Calculated properties

## PtSiS (#29)
DFT-r2SCAN results
B0: 156 GPa

## Au₂Cl₁₃ (#2)
r2SCAN+rVV10 results
formation energy from the elements: -0.29 eV atom⁻¹

## ZnBiCsTe₃ (#63)
r2SCAN+rVV10 results
normalized first moment of the occupied Zn 3d projected density of states about the VBM: -6.64 eV
number of 5s electrons per tellurium atom in filled states: 1.9
normalized first moment of the occupied Te 5s projected density of states about the VBM: -10.34 eV
number of 5p electrons per tellurium atom in filled states: 4.8
normalized first moment of the occupied Te 5p projected density of states about the VBM: -1.71 eV

## RuHfSr₃O₇ (#107)
DFT-r2SCAN results
density of states at the Fermi level with spin-orbit coupling: 0.20 per eV per atom

## Nb5Ir4Ga (P4/mmm), 193Ir Mössbauer spectrum
DFT-r2SCAN results
mean isomer shift δ with respect to metallic iridium: 1.10 mm/s

## Zn₃AgLa₄ (#123)
DFT-r2SCAN results
remark: metallic, and in good metals electrons carry most of the heat
K/G: 2.18
compressional wave velocity: 3.49 km/s
shear wave velocity: 1.86 km/s
average sound velocity: 2.08 km/s
TD: 207 K
κph,min: 0.45 W/(m K)

## Ti6Mn5Co (Immm)
DFT-r2SCAN results
unscreened plasma frequency: 4.04 eV
root mean square (RMS) electron velocity on the Fermi surface: 3.49 ×10⁵ m/s
ρ0 × λ: 11.5 ×10⁻¹⁶ Ω m²
lowest Drude plasma frequency: 3.89 eV
highest plasma frequency ωp in any direction: 4.29 eV
ρ0λ along the best axis: 10.0 ×10⁻¹⁶ Ω m²

## RuTa₂Zr (#71)
DFT-r2SCAN results
volume-normalized absorption cross section of a small nanosphere in water (400–700 nm): 9.6 μm²/μm³
volume-normalized absorption cross section of a small nanosphere in water (700–1350 nm): 3.5 μm²/μm³